crystal & system & functional & remark & O 1s XPS binding energy shift (initial-state approximation) referenced to the mean of all O sites in the defect-free film [eV] & initial-state O 1s core-level shift (CLS) from the same atom's binding energy in the pristine structure [eV] \\
\hline
amorphous In-Ga-Zn-O (In:Ga:Zn = 1:4:1) & O atom (bonded to 1 In, 1 Ga and 1 Zn; 3.19 Å from the defect) at an O vacancy holding two H (charge +2; as one H on metal and a hydroxyl; the missing O was bonded to 1 In, 1 Ga and 2 Zn; nearest metals Zn at 1.9 Å, Zn at 2.0 Å, Ga at 2.2 Å, In at 2.4 Å and Ga at 3.5 Å) & r2SCAN & not checked against measurements; a learned potential made the glass; the structure isn't a minimum in HSE06; without the cell's charged background, about 0.2 eV higher per unit of positive charge; with the core hole its sign may differ & -0.27 & 0.16 \\
amorphous In-Ga-Zn-O (In:Ga:Zn = 4:1:1) & O atom (bonded to 2 In and 1 Ga; 3.69 Å from the defect) at an O vacancy (charge +2; the missing O was bonded to 2 In and 1 Ga; nearest metals In at 2.0 Å, Ga at 2.1 Å, In at 2.7 Å, Zn at 3.1 Å and Ga at 3.1 Å) & r2SCAN & not checked against measurements; a learned potential made the glass; without the cell's charged background, about 0.2 eV higher per unit of positive charge; with the core hole its sign may differ & -0.09 & 0.13 \\
amorphous Ga-Zn oxide (Ga:Zn = 2:1) & O atom (bonded to 1 Ga and 2 Zn; 1.61 Å from the defect) at interstitial H (charge +1; as a hydroxyl; nearest metals Ga at 2.4 Å, Ga at 2.6 Å, Zn at 2.6 Å, Ga at 2.6 Å and Zn at 3.2 Å) & r2SCAN & not checked against measurements; a learned potential made the glass; without the cell's charged background, about 0.2 eV higher per unit of positive charge; with the core hole its sign may differ & -0.33 & 0.47 \\
amorphous In-Ga-Zn-O (In:Ga:Zn = 3:1:1) & O atom (bonded to 3 In and 1 Ga; 3.29 Å from the defect) at an O vacancy with one H 2.2 Å away (charge -1; as H on metal; the missing O was bonded to 4 In; the metals nearest to the vacant site are In at 1.8 Å, In at 2.0 Å, In at 2.4 Å, In at 2.6 Å and In at 3.7 Å) & r2SCAN & not checked against measurements; a learned potential made the glass; it may ionize in a larger cell; metals trap two of the electrons, and in HSE06 such forms are almost never as stable as charge +1; without the cell's charged background, about 0.2 eV higher per unit of positive charge; with the core hole its sign may differ & -0.17 & -0.23 \\